{"compound": "TaMo2S3Se3", "space_group": "Cm", "method": "HISS", "computed band gap Eg [eV]": 0.00}
{"compound": "LaIr", "space_group": "P6_3/mmc, No. 194", "method": "TM", "computed band gap Eg [eV]": 0.00}